First-principles data

Formula, Space group, Method, Density of states within about 0.4 eV of the Fermi energy [states/eV per atom]
TiW₃, Fm3̄m, r2SCAN+SOC, 0.807